Simulation summary

Ca dopant on the Zn sublattice at the (21-30)-plane 180° domain wall in wurtzite ZnO, IDB*-type boundary kinked every 2½ cells, advancing by displacement of its kinks, defect in the 0 charge state, 89 Å² of wall per defect by r2SCAN on r2SCAN+rVV10 geometries (remark: not checked against measurements) -> domain-wall step barrier through the defect, easier direction 0.367 eV, activation energy for the domain wall to step through the defect (harder direction) 0.373 eV, ΔE<sub>barrier</sub> for the DW to pass the defect, overall, easier direction 0.601 eV, overall migration barrier of the domain wall past the defect in the harder direction 0.644 eV, ΔE‡ for motion of the undefected domain wall, same area of wall 0.486 eV